DFT results

1. TiSi [Pnma], Rh substitutional on Si: r²SCAN (remark: not checked against measurements) dissolution energy of Rh with elemental bulk Rh and Si as reference states 0.94 eV